Computed values

Hf in #194, diffusion of interstitial Cr by RPBE on r2SCAN geometries -> local magnetic moment on Cr in the most stable configuration 0 Bohr magnetons
the reaction CO2* → CO* + O* on Si-terminated tetragonal MoSi2(112) precovered with 9.7 CO per nm², 1.24 nm² cell by harmonic transition-state theory on optB88-vdW//rev-vdW-DF2 (remark: the same calculation in rev-vdW-DF2 missed its lab check on clean surfaces' barriers; the surface itself rearranges; the layer rearranges into a lower form than its reference; an adsorbed state may be short-lived; the layer has a lower arrangement that the search missed; the layer rearranges into a higher form than its reference, and a lower one may exist; may include a further rebuilding of the surface; the products may have a lower form, or attract; may be too fast, as any rise to the separated fragments isn't counted) -> log10(k_rev/s⁻¹) at 300 °C, per site at unit coverages 13.1
amorphous Ga2O3 (a-Ga2O3), O atom (bonded to 3 Ga; 3.54 Å from the defect) at an O vacancy holding one H (charge -1; as H on metal; the missing O was bonded to 3 Ga; nearest metals Ga at 1.9 Å, Ga at 2.0 Å, Ga at 2.2 Å, Ga at 3.0 Å and Ga at 3.2 Å) by r2SCAN (remark: such values missed their lab check; a learned potential made the glass; metals trap two of the electrons) -> oxygen-17 quadrupolar coupling C_Q 4.43 MHz, EFG asymmetry parameter η 0.66
α-BeO, Be-site Ce by r2SCAN with HSE06 band edges (remark: an unsure finite-size correction; such peaks were too low in GaN; not checked against measurements) -> emission peak energy for radiative electron capture in charge state +2 5.31 eV
Ge(110) surface with each topmost Ge atom bonded to one H atom, etch step (*Ge)(*GeH)GeF2 + HF(g) + HF(g) → (*Ge)GeF3 + *GeH2 + HF(g) (HF breaking the Ge-Ge chain bond, with a second HF as the proton's relay; once the site has reacted with 1 HF), supercell cross-section 1.36 nm² by r2SCAN+rVV10 (remark: its k-points omit Γ, so the gap may be too wide) -> E_HOMO − E_vac of the slab before reaction -5.24 eV, vacuum-referenced lowest unoccupied eigenvalue of the slab prior to the step -3.19 eV, position of the slab's highest occupied electronic level after the step and loss of any gaseous product (vacuum level set to zero) -5.50 eV
protolytic elimination of CH3CHCH2 from Pt(CH2CHCH2)2 + HI to form Pt(CH2CHCH2)I in the gas phase by PBE0-D3(BJ)//ωB97X-D3(BJ) (remark: the same calculation in ωB97M-V missed its lab check on transition metals' reaction enthalpies) -> ΔHr(T = 298 K) -53.0 kJ/mol
hydroxylated monoclinic ZrO2(-111) surface (4.5 bridging OH/nm²), Si atom (bonded to 2 H and 2 I, and to 2 O of the surface) of intact adsorbed SiH2I2, adsorption density 0.75 nm⁻² by r2SCAN on r2SCAN+rVV10 geometries (remark: at best metastable, as a reacted form is lower; a bond of the surface opens) -> ground-state partial charge on Si from Bader analysis 2.65 e, Bader charge on core-ionised Si, counting the hole's positive charge 1.91 e, change in adsorbate Bader electron population from the ground state to the core-hole state (overestimates electron transfer) 0.39
GaAs, Ga-site Si neighboring Ga-site Zn, charge 0, Cs symmetry, local vibrational mode: the 3rd highest of 3 by RPBE at r2SCAN's lattice -> vibrational wavenumber in the harmonic approximation using a cell with 64 sites and a single k point 377 cm^-1
Si0.5Ge0.5(100)-p(2×2) (clean, buckled dimers), recoil ejection of Si from the surface, surface-normal outward recoil, Si with 2 Si-Si / 1 Si-Ge bonds to the surface, 0.94 Å below the topmost atom, lateral cell 1.22 nm², 0 K by r2SCAN (remark: on a coarse k-mesh that may miss the band edges) -> computed bandgap (Eg) of the slab model before recoil momentum is imparted 0.58 eV
(101) surface of α-cristobalite SiO2 with 4.9 Q³ silanols per nm², reaction O-Sn(tBu)(NMe2)2* + NH3 → O-Sn(tBu)(NH2)(NMe2)* + HNMe2 (co-reactant's ligand exchange; following O-H* + Sn(tBu)(NMe2)3 → O-Sn(tBu)(NMe2)2* + HNMe2; the grafted Sn is bonded to one O of the surface), slab area 1.63 nm² per cell by transition-state theory on HSE06-D3(BJ)//r2SCAN+rVV10 (remark: r2SCAN+rVV10 missed its lab check on barriers; a lower path may exist) -> base-10 logarithm of the forward reaction rate (s⁻¹ per vacant site) for the gaseous reactant at 1 Torr and 100 °C -3.2, base-10 logarithm of the forward reaction rate (s⁻¹ per vacant site) for the gaseous reactant at 1 Torr and 200 °C -2.2, base-10 logarithm of the forward reaction rate (s⁻¹ per vacant site) for the gaseous reactant at 1 Torr and 300 °C -1.5, base-10 logarithm of the forward reaction rate (s⁻¹ per vacant site) for the gaseous reactant at 1 Torr and 400 °C -1.0, log10 of the rate constant (s⁻¹) for reaction from the adsorbed state at 100 °C -0.9, log10 of the rate constant (s⁻¹) for reaction from the adsorbed state at 200 °C 1.8
RuH(PF3) adsorbate on RuSi(110) in the CsCl structure, terminated by both Ru and Si, carrying 12.3 preadsorbed Si per nm², cell cross-section 0.97 nm^2 by RPBE//rev-vdW-DF2 (remark: the same calculation in rev-vdW-DF2 missed its lab check on clean surfaces; the surface itself rearranges) -> formation energy relative to Ru(s), HF(g), PH3(g) and H2(g) -2.41 eV, ΔE_ads relative to the clean surface (positive = weaker adsorption) -1.31 eV
gaseous ScOF, name: fluorooxoscandium by G0W0@ωB97X-D3(BJ)//ωB97X-D3(BJ) (remark: not checked against measurements) -> IE of occupied level 7, numbered from the top with degenerate levels merged 38.9 eV
Fe_6 cluster on the clean GaN(10-10) surface, most favorable adsorption geometry found, cluster unreacted with the surface by r2SCAN+rVV10 (remark: this method missed its lab check; a larger cell may hold a lower, longer shape; the flat form isn't level) -> E_form per atom (vs. bulk metal) 1.31 eV, mean adsorption energy per atom relative to free atoms (positive = exothermic) 3.58 eV, fragmentation energy, N → 3 + 3 atoms, both fragments adsorbed 1.61 eV
substitutional gallium on an niobium site in a-Ni60Nb40, sample mean, one value per site by RPBE on r2SCAN geometries (remark: not checked against measurements; a learned potential made the glass; only 2 sites gave a value) -> substitution energy relative to bulk Ga and bulk Nb -0.21 eV
water attack on Si(SiH3)3-H (a cluster analogue of silicon) with Si–H bond rupture in aqueous media, no explicit water beyond the model, etchant concentration 1 mol·L⁻¹, direct mechanism, no adduct formed by r2SCAN-D4/SMD//B3LYP-D4 (remark: this method missed its lab check; the change with temperature is unreliable) -> log10 of the per-bond transition state theory rate in s⁻¹ at 80 °C in pure H2O -14.1, log10 of the per-bond transition state theory rate in s⁻¹ at 160 °C in pure H2O -9.9
bare Ni(111) substrate, ordered monolayer of the amine C6H7N (R-NH2 → RNH2*, R = phenyl) by r2SCAN+rVV10 on rev-vdW-DF2 geometries (remark: this kind of calculation missed its lab check) -> packing density with the lowest energy per molecule among 3.21, 3.85 and 4.81 3.21 molecules/nm²